Simulation summary

With PET-OMat-S (machine-learned potential), we obtain for Ge₉SnSi₂ (space group Cm) (uniaxial strain ∥ [010]: +3%) a V/N of 24.6 Å3/atom.